PET-OMat-S (machine-learned potential) predicts that In_P[0] (site 1 of 4) in Ga5InP6 (Cm, monoclinic) (36-atom cell, chemical potentials of the pure elements) has a formation enthalpy of 3.0 eV. GGA-PBEsol predicts that V_Zr[0] (next to 2 C and 4 N) in CNZr2 (Pmmm, orthorhombic) (32-atom supercell under +3% (100) biaxial strain ({110} of the parent cubic lattice), pure-element chemical potentials) has a formation enthalpy of 5.5 eV.